Calculated properties

α-Al2O3 (R-3c), C on O's site, net spin 1 μB at charge +1 and 2 μB at charge 0; HSE06 (remark: one charge is never the lowest (negative U); a lower electronic state was found; one vibration describes it poorly; such values missed their lab check); Huang–Rhys factor S for relaxation in charge state +1 from the geometry of charge state 0: 23; effective harmonic phonon energy of the q = +1 potential energy curve in the +1/0 configuration coordinate diagram: 77 meV; Huang–Rhys factor S for relaxation in charge state 0 from the geometry of charge state +1: 89; effective harmonic phonon energy of the q = 0 potential energy curve in the +1/0 configuration coordinate diagram: 54 meV
low quartz (silica), C-vacancy pair (CO–VO), net spin moment: 1 μB for charge +3, 0 μB for charge +2, metastable defect configuration for charge +2; HISS (remark: one charge is never the lowest (negative U); a lower electronic state was found; the pair isn't bound at some charges; an unsure charge correction; one vibration describes it poorly; such values missed their lab check); Huang–Rhys factor S for relaxation in charge state +3 from the geometry of charge state +2: 62; effective harmonic phonon energy of the q = +3 potential energy curve in the +3/+2 configuration coordinate diagram: 38 meV; Huang–Rhys factor S for relaxation in charge state +2 from the geometry of charge state +3: 69; effective harmonic phonon energy of the q = +2 potential energy curve in the +3/+2 configuration coordinate diagram: 27 meV; emission FWHM at 0 K for electron capture in charge state +3: 0.53 eV